Calculations on a cadmium-on-zinc substitution (Cd_Zn) in defect chalcopyrite zinc gallium selenide (space group I4̄) (1 in every 5 substituted) with DFT-r2SCAN yield an energy of substitution of 0.2 eV.
With MACE-MPA-0 (machine-learned potential), we obtain for a chlorine-on-nitrogen substitution (Cl_N) in tetragonal AgCoBa₂N (space group P4/mmm) (1 in every 6 substituted) an energy of substitution of -1.1 eV.
With DFT-r2SCAN, we obtain for a hafnium-on-niobium substitution (Hf_Nb) in L12 Ru₃Nb (space group Pm3̄m) (1 in every 8 substituted) an energy of substitution of -0.2 eV.
With PBEsol+D3(BJ), we obtain for an antimony-on-phosphorus substitution (Sb_P) (site 1 of 4) in rhombohedral GaIn₃P₂As₂ (space group R3m) (1 in every 12 substituted) (remark: doubtful: it includes the strain energy of another functional's geometry) an energy of substitution of 0.5 eV.
Calculations on a sulfur-on-phosphorus substitution (S_P) in orthorhombic IrPTe (space group Pca2₁) (1 in every 8 substituted) with PET-OMAD-S (machine-learned potential) yield an energy of substitution of 0.7 eV.
With optB88-vdW, we obtain for Br substituting for S in Ti3AgS6 (space group P-31c) (1 in 24) (remark: doubtful: it includes the strain energy of another functional's geometry) an energy of substitution of 0.0 eV.
With DFT-HSE06, we obtain for a titanium-on-scandium substitution (Ti_Sc) (next to 2 C and 1 N) in monoclinic Sc₄CNSe₂ (space group P2/m) (1 in every 16 substituted) an energy of substitution of 0.9 eV.
Calculations on Tl substituting for In in TiAl3-type Pd3In (space group I4/mmm) (1 in 8) with DFT-PBEsol yield an energy of substitution of 0.9 eV.